DFT results

| formula | symmetry | case | theory | remark | spin density integrated over the atom's Voronoi cell [electrons] |
|---|---|---|---|---|---|
| o-HfO₂ | Pca2₁, No. 29 | W(Hf) defect, charge 0, spin 1, about C1 symmetry, nucleus: Hf with 7 O at 2.04 to 2.25 Å, 3.51 Å from the atom with the most spin | PBEsol on HSE06 geometries | the electron may be partly the host's own | 0.005 |
| 4H-SiC | - | B(C)-P(Si), 4H polytype, charge +1, spin 1/2, on the quasi-cubic site of C and the quasi-cubic site of Si, about C1 symmetry, nucleus: Si with 3 C at 1.88 to 1.90 Å and 1 B at 1.95 Å, 1.95 Å from the atom with the most spin | PBEsol on HSE06 geometries | - | 0.004 |